Simulation summary

DFT (LDA) run on In2Al2Se3S (Cm, No. 8) (remark: doubtful: it includes the strain energy of another functional's geometry) finished: mixing energy relative to InAlS2 and InAlSe2 in the C2/m structure = 6.991 meV per atom
SevenNet-0 (machine-learned potential) run on In2Al2SeS3 (Cm, No. 8) (remark: doubtful: the cell and its end members may not have kept one structure) finished: mixing energy relative to InAlS2 and InAlSe2 in the C2/m structure = -2.456 meV per atom